Computed values

r2SCAN + SOC predicts that holes in alpha-TeO2 (P41212) has a peak τ-scaled power factor σS²/τ at 300 K of 23 ×10¹⁰ W/(m K² s), a peak τ-scaled power factor σS²/τ at 600 K of 43 ×10¹⁰ W/(m K² s) and a peak τ-scaled power factor σS²/τ at 900 K of 52 ×10¹⁰ W/(m K² s). r2SCAN + SOC predicts that holes in tetragonal AlGaSb2 (I-42d) (remark: The undoped crystal's own electrons and holes change the coefficient by 10 μV/K or more up to 10¹⁸ per cm³ at 900 K, and the second set's often at heavier doping and lower temperature too. Those values hang on the gap, and on giving electrons and holes the same relaxation time. r2SCAN usually makes a gap too narrow. HSE06 gives these bands a gap of 1.23 eV) has a peak τ-scaled power factor σS²/τ at 300 K of 4.8 ×10¹⁰ W/(m K² s), a peak τ-scaled power factor σS²/τ at 600 K of 16 ×10¹⁰ W/(m K² s) and a peak τ-scaled power factor σS²/τ at 900 K of 35 ×10¹⁰ W/(m K² s). HSE06 + SOC gives holes in monoclinic Ca5SnTe6 (C2/m) a peak τ-scaled power factor σS²/τ at 300 K of 11 ×10¹⁰ W/(m K² s), a peak τ-scaled power factor σS²/τ at 600 K of 23 ×10¹⁰ W/(m K² s) and a peak τ-scaled power factor σS²/τ at 900 K of 29 ×10¹⁰ W/(m K² s). r2SCAN + SOC gives electrons in C4H14F5InN2 (Ibam) a peak τ-scaled power factor σS²/τ at 300 K of 6.8 ×10¹⁰ W/(m K² s), a peak τ-scaled power factor σS²/τ at 600 K of 16 ×10¹⁰ W/(m K² s) and a peak τ-scaled power factor σS²/τ at 900 K of 24 ×10¹⁰ W/(m K² s). HSE06 + SOC predicts that n-type conduction in β-lithium beryllium silicate has a peak τ-scaled power factor σS²/τ at 300 K of 3.1 ×10¹⁰ W/(m K² s), a peak τ-scaled power factor σS²/τ at 600 K of 8.6 ×10¹⁰ W/(m K² s) and a peak τ-scaled power factor σS²/τ at 900 K of 15 ×10¹⁰ W/(m K² s). r2SCAN + SOC predicts that holes in trigonal CuLaP2Zn (P3m1) (remark: The undoped crystal's own electrons and holes change the coefficient by 10 μV/K or more up to 10¹⁸ per cm³ at 300 K, up to 10¹⁹ at 600 K and up to 10²⁰ at 900 K, and the second set's often at heavier doping and lower temperature too. Those values, of which some even have their sign reversed, hang on the gap, and on giving electrons and holes the same relaxation time. r2SCAN usually makes a gap too narrow. HSE06 gives these bands a gap of 0.48 eV) has a peak τ-scaled power factor σS²/τ at 300 K of 7.5 ×10¹⁰ W/(m K² s), a peak τ-scaled power factor σS²/τ at 600 K of 28 ×10¹⁰ W/(m K² s) and a peak τ-scaled power factor σS²/τ at 900 K of 54 ×10¹⁰ W/(m K² s). r2SCAN + SOC gives holes in orthorhombic BaMg2O3 (Immm) a maximum power factor divided by relaxation time at 300 K with a Seebeck coefficient magnitude of at least 100 μV/K of 6.0 ×10¹⁰ W/(m K² s). r2SCAN + SOC gives holes in monoclinic Cu2S5Sr2Zr (C2/m) (remark: The undoped crystal's own electrons and holes change the coefficient by 10 μV/K or more up to 10¹⁸ per cm³ at 300 K, up to 10¹⁹ at 600 K and up to 10²⁰ at 900 K, and the second set's often at heavier doping and lower temperature too. Those values, of which some even have their sign reversed, hang on the gap, and on giving electrons and holes the same relaxation time. r2SCAN usually makes a gap too narrow. HSE06 gives these bands a gap of 0.91 eV) a peak τ-scaled power factor σS²/τ at 300 K of 9.4 ×10¹⁰ W/(m K² s), a peak τ-scaled power factor σS²/τ at 600 K of 24 ×10¹⁰ W/(m K² s) and a peak τ-scaled power factor σS²/τ at 900 K of 37 ×10¹⁰ W/(m K² s).